Simulation summary

Crystal & Case & Method & Remark & Binding energy E$_b$ of the iridium 4f7/2 level with respect to the Fermi energy after calibration to one experimental line [eV] & Ir 4f7/2 BE shift from the substrate signal [eV] \\
\hline
bare Ir(111) & surface Ir atom (bonded to 9 Ir, and to F of the adsorbate; level with the adsorbate-free surface's top heavy atom; one of 2 alike) beside reacted XeF2 (split into Xe (on Ir) and 2 × F (on Ir)), coverage 0.98 per nm² & PBEsol ΔSCF on r2SCAN+rVV10 geometries & its lab check passed, but had no case like this; other products may be lower & 60.92 & 0.11 \\